Calculated properties

- gas-phase ion-pair formation e⁻ + BMe2(NH3) → BMe2⁻ + NH3⁺ + e⁻: PBE0-D3(BJ)//ωB97X-D3(BJ) (remark: not checked against measurements) minimum energy thermochemically required for the reaction at 0 K 11.03 eV
- monoclinic hafnium oxide, nickel replacing hafnium (NiHf), charge +2, spin 1, about C1 symmetry, nucleus: Ni with 6 O at 1.84 to 2.01 Å, part of the defect, 1.94 Å from the atom with the most spin: DD-PBE0 on HSE06 geometries (remark: transition-metal guests' couplings missed their lab check; a lower, rearranged state exists; much of the isotropic part may be the PAW potential's error; the orbital term is left out, and may be large) ⁶¹Ni isotropic hyperfine coupling constant a<sub>iso</sub> 8.45 MHz
- gas-phase dissociation MoCl(OMe)⁺ → Mo(OMe)⁺ + Cl: ωB97M-V//ωB97X-D3(BJ) (remark: not checked against measurements) ΔE<sub>diss</sub>(0 K) 4.00 eV
- α-cristobalite SiO2(101) with 4.9 Si-H per nm², etch step (*O)3SiH + HF(g) + HF(g) → (*O)2SiHF + *OH + HF(g) (HF breaking the Si-O back bond, with a second HF as the proton's relay), periodic slab with a lateral area of 1.63 nm²: HSE06-D3(BJ)//r2SCAN+rVV10 (remark: not checked against measurements) coadsorption energy E<sub>coads</sub> of both reactant molecules (negative = bound) -0.67 eV, ΔE<sub>rxn</sub> with reactants and products at infinite separation 0.14 eV, E(separated products) − E(separated reactants) at the best site found -0.32 eV, reaction energy ΔE<sub>r</sub> (free reactants to adsorbed products, desorption excluded) -0.20 eV